1. PtAl in P213, free-standing 0.34 nm thick (110) film, 6 atomic layers, both faces Al-terminated and cut 0.65 Å above the next Al/Pt layer, 300 K, current along [1-10]: r2SCAN meta-GGA (remark: not checked against measurements) ballistic conductance per unit width 2.37 G₀/nm, G_ballistic/A 0.532 ×10¹⁵ S/m², ballistic conductance per unit area relative to bulk 2.71, σ/σ_bulk in the constant relaxation time approximation with τ = τ_bulk 2.09
2. a Ge dangling bond (backed by three Ge) near the interface of GeO2 on Ge(111), 1.0 Å into the Ge from interface 1: HISS (remark: one site in one model; shallow levels aren't counted) ground-state charge state in the p-type limit (E_F at the Ge VBM) 0.00 e, most stable charge state for a Fermi level at the Ge conduction-band edge -1 e
3. SiH3 adsorbed on Co/Si-terminated CoSi(100) precovered with 12.8 Si per nm², 1.17 nm² cell: RPBE//rev-vdW-DF2 (remark: the same calculation in rev-vdW-DF2 missed its lab check on clean surfaces) reaction energy of formation from gaseous SiH₄ and gaseous H₂ -0.24 eV, adsorption energy penalty vs. the clean surface (positive = weaker binding) 0.41 eV
4. α-cristobalite SiO2(101) with 4.9 NH2 per nm², reaction N-H* + AlMe3 → N-AlMe2* + CH4 (first ligand exchange), 1.63 nm² cell: transition-state theory on HSE06-D3(BJ)//r2SCAN+rVV10 with a ωB97M-V cluster correction (remark: r2SCAN+rVV10 missed its lab check on barriers; the surface is metastable, as it has a lower form) log10(k/s⁻¹) from the adsorbed state at 100 °C -5.9, log10(k/s⁻¹) from the adsorbed state at 200 °C -2.2, log10(k/s⁻¹) from the adsorbed state at 300 °C 0.2, log10(k/s⁻¹) from the adsorbed state at 400 °C 2.0
5. (N₂)_i in a-InGaZnO₄ (270 K/ps quench), void-adjacent site where it sits as molecular N₂ in charge state 0, one N bonded to In at 2.62 Å and the other to no metal, E_F at the CBM, relative to N₂ gas: HSE06 (relaxed in HSE06) (remark: a learned potential made the glass; not checked against measurements; without dispersion; one site in one model) charged-state formation energy (q = 0) 0.67 eV
6. Ru(0001), with a quarter layer of O in hcp hollows (2×2), surface Ru atom (bonded to H and 9 Ru, and to Si of the adsorbate; 1.1 Å below the adsorbate-free surface's top heavy atom; one of 3 alike) beside reacted trisilylamine (split into H4NSi3 (on O and Ru) and 5 × H (on Ru)), coverage 0.99 per nm²: r2SCAN on r2SCAN+rVV10 geometries (remark: other products may be lower) ground-state Bader charge of Ru -0.04 e, Bader charge on Ru in the core-hole state, including the charge of the hole -0.33 e, spread of the Ru 3d5/2 initial-state shifts across like atoms (highest minus lowest) 0.15 eV
7. TiTaN₂ in I4₁/amd, lithium hopping between interstitial positions, ordered phase of the alloy: RPBE on r2SCAN geometries (remark: not checked against measurements) migration energy for three-dimensional diffusion 1.16 eV, highest saddle-point energy along the Li diffusion path relative to bulk Li 4.95 eV
8. the reaction AlH3(N(CH3)3)* → AlH2(N(CH3)3)* + H* on Ir(111) precovered with 11.6 Al per nm², 1.03 nm² cell: rev-vdW-DF2 (remark: this method missed its lab check on clean surfaces' barriers; the surface itself rearranges; an adsorbed state may be short-lived; the search may have missed a lower arrangement of the layer; no saddle, as the path falls straight to the products) energy barrier of the proposed pathway from the adsorbed reactant 0.01 eV
9. the reaction Pt(CH3)2* + O* → Pt(CH2)(CH3)* + OH* on Pt(111): optB88-vdW//rev-vdW-DF2 (remark: this method puts whole depositions too far uphill) reaction energy with each species adsorbed separately -0.24 eV
10. gaseous ZrBr2, name: zirconium dibromide: binary-encounter-Bethe (BEB) theory on Hartree-Fock orbitals with an ωB97M-V threshold (remark: not checked against measurements; its ionization threshold is unsure; Hartree-Fock's electronic state may differ from DFT's) maximum total electron-impact ionization cross section 12.9 Å², electron energy at the ionization cross section maximum 60 eV
11. surface reaction CH₃OH_ads → CH₂OH_ads + H_ads on single-crystal Mo(110): harmonic transition-state theory on optB88-vdW//rev-vdW-DF2 (remark: the same calculation in rev-vdW-DF2 missed its lab check on barriers) log10 of the forward rate constant in s⁻¹ at 200 °C 5.3, log10 of the forward rate constant in s⁻¹ at 300 °C 6.4, log10 of the forward rate constant in s⁻¹ at 400 °C 7.3, lg(k_rev/s⁻¹) at 300 °C, site-normalised, unit coverages 2.0, log10 of the fraction of gas-phase collisions with the surface that lead to reaction at 300 °C -2.4
12. the gas-phase ion-pair formation e⁻ + MgMe2 → MgMe⁺ + CH3⁻ + e⁻: ωB97M-V//ωB97X-D3(BJ) (remark: not checked against measurements) 0 K thermochemical threshold energy 9.28 eV
13. amorphous Al2O3 with 7.2 OH per nm², tricarbonyl(cycloheptatriene)molybdenum adsorbed on a full inhibitor layer of acetic acid (bound by AcOH + OH* → C2H3O2* + H2O; 5.4 per nm²), less one molecule per cell,, 1.11 nm² cell: r2SCAN+rVV10 (remark: one patch of a glass that a learned potential made; the reference layer relaxed to a lower form; the slab has a lower form) nearest-neighbour distance from the molecule's H to inhibitor O 2.25 Å, height of the precursor Mo atom above the topmost heavy atom of the undisturbed layer 0.7 Å, Q_Bader(adsorbate) 0.01 e
14. wurtzite ZnO in P63mc, Cu on Zn's site, charge 0, spin 1/2, about Cs symmetry, nucleus: O with 3 Zn at 1.96 to 1.97 Å and 1 Cu at 2.01 Å, 2.01 Å from the atom with the most spin: r2SCAN on HSE06 geometries (remark: its structure isn't quite that of the measured centre; in a test radical the isotropic part was over 25% off the all-electron value) isotropic part of the ¹⁷O hyperfine tensor -7.11 MHz, ¹⁷O axial hyperfine parameter b with A∥ = a + 2b -6.13 MHz
15. LiNbO3-type lithium metatantalate, substitutional sodium on the tantalum site: G0W0@r2SCAN + r2SCAN relaxation energies (remark: the host's gap is unsure; the carriers probably lie mostly on the host's atoms; not converged with the cell's size; not checked against measurements) charge-state transition level (+4/+3) referenced to the VBM 1.70 eV, charge-state transition level (−1/−2) referenced to the VBM 1.31 eV
16. amorphous In-Ga-Zn-O (In:Ga:Zn = 5:1:3), In atom (bonded to 5 O and 1 H; to 5 O without the defect; 2.27 Å from the defect) at interstitial H (charge -1; as H on metal; nearest metals In at 1.8 Å, Zn at 1.9 Å, In at 2.3 Å, Ga at 2.5 Å and Zn at 3.4 Å): r2SCAN meta-GGA (remark: not checked against measurements; a learned potential made the glass; usually not the lowest form at this charge; without the cell's charged background, about 0.2 eV higher per unit of positive charge; with the core hole its sign may differ) initial-state contribution to the In 1s binding energy shift from the average over In atoms in the defect-free film 0.16 eV, initial-state ΔBE(In 1s) vs. the same atom without the defect -0.02 eV